First-principles data

| Formula | Space group | Case | Method | Remark | Result |
|---|---|---|---|---|---|
| samarium rhodium phosphide SmRhP | No. 109 | - | PBEsol, fully quasi-harmonic | - | fully quasi-harmonic average linear thermal expansivity at 300 K using the PBEsol functional 8.2 ppm/K |
| calcium zirconium hexafluoride | No. 132 | - | PBE0 | - | volume per atom 13.0 Å^3/atom |
| OsAsP | No. 31 | - | r²SCAN | - | volume per atom 15.9 Å^3/atom |
| RaGaSiH | No. 156 | - | r²SCAN | - | density ρ 6.09 g/cm3; energy above the lowest-energy combination of other phases 16 meV/atom; crystal binding energy relative to isolated atoms 3.25 eV atom⁻¹ |
| As2TeI | R-3m | - | rev-vdW-DF2 | - | formation energy from the elements -0.06 eV atom⁻¹ |
| HgICl | Cm | - | rev-vdW-DF2 | - | net magnetization 0.00 μB/atom |
| Mo$_{2}$O$_{6}$·H$_{2}$O | No. 146 | - | r²SCAN+rVV10 | - | formation energy from the elements -1.79 eV atom⁻¹ |
| barium nickel germanide BaNi$_{2}$Ge$_{2}$ | No. 139 | - | r²SCAN | - | formation energy from the elements -0.49 eV atom⁻¹ |
| sodium tin phosphide NaSnP | No. 186 | ion: Na, by: vacancy, directions: 1 | a learned potential (on structures that it relaxed and DFT didn't) | - | Na vacancy migration barrier from a machine-learned potential 0.56 eV |
| defect chalcopyrite mercury gallium telluride | No. 82 | - | r²SCAN, of the electrons alone, at long wavelengths | - | optical anisotropy Δn 0.035; real part of the refractive index 3.167 |
| Ga$_{4}$GeSiS$_{4}$ | No. 156 | - | r²SCAN+D4 | or more | effective hole mass m$_{h}$* along the direction of largest mass 50 m₀ |
| lithium mercury bromide Li$_{2}$HgBr$_{4}$ | No. 111 | - | GGA-PBEsol | - | net magnetization 0.00 μB/atom |
| Rb2KBiF6 | Fm-3m | - | HSE | - | theoretical smallest direct band-gap energy E$_{g}$,dir 6.17 eV; density ρ 4.03 g/cm3; energy above the lowest-energy combination of other phases 42 meV/atom |
| BiCdO$_{2}$I | No. 99 | - | rev-vdW-DF2 | - | net magnetization 0.00 μB/atom |
| scandium aluminum carbide ScAl$_{2}$C$_{2}$ | No. 164 | - | r²SCAN | - | net magnetization 0.00 μB/atom |
| bismuth platinum selenide BiPtSe | No. 198 | - | r²SCAN | - | net magnetization 0.00 μB/atom |